Simulation summary

Sr3Sc2TiO9 (space group P-3m1) by LDA → density of states N(E) averaged over approximately EF ± 0.4 eV 0.678 states/eV per atom